According to r2SCAN+U+rVV10, CoSeO4·5H2O (space group P-1) has a hole effective mass at 30° from the normal to the ab plane of 14 m_e, an effective mass of holes at 13° to the a-axis of 26 m_e and a mh* (38° from b) of 47 m_e. At the r2SCAN+rVV10 level, Li2SnGeSe4 (space group Cm) shows a mh* along b of 0.27 m_e, a valence-band hole effective mass at an angle of 6° to the reciprocal axis a* of 0.72 m_e and a valence-band hole effective mass at an angle of 6° to c of 3.0 m_e. According to r2SCAN+rVV10, Rb2TlCaBr5 (space group P4/mmm) has a basal-plane hole effective mass of 1.4 m_e and a hole eff. mass (c direction) of 1.4 m_e. According to r2SCAN+U, LiY2CrO6 (space group P2_1/c) has an effective mass of holes at 11° to the a-axis of 3.0 m_e, a hole effective mass at 11° from the normal to the ab plane of 3.3 m_e and a mh* along b of 6.2 m_e. According to r2SCAN+U+rVV10, Tl2MoOF5 (space group I4mm) has a basal-plane hole effective mass of 22 m_e and a hole eff. mass (c direction) of 14 m_e. At the r2SCAN+U+rVV10 level, MoO(OH) (space group P21/m) shows an effective hole mass 5° away from the [101] direction of 1.5 m_e, an effective hole mass 3° away from the [10−1] direction of 1.6 m_e and a mh* along b of 1.8 m_e. At the r2SCAN level, CoGaSe3 (space group Pnma) shows a hole eff. mass (c direction) of 2.6 m_e, a mh* along b of 2.6 m_e and a hole mass along the a-axis of 3.2 m_e. At the r2SCAN level, YBiO3 (space group Pnma) shows a hole eff. mass (c direction) of 1.2 m_e, a hole mass along the a-axis of 1.6 m_e and a mh* along b of 2.2 m_e.